Ba2SnPbTi4O12 (Amm2) / PBE / energy of mixing from BaPbTi2O6 and BaSnTi2O6 in the I4mm structure: -2.451 meV/atom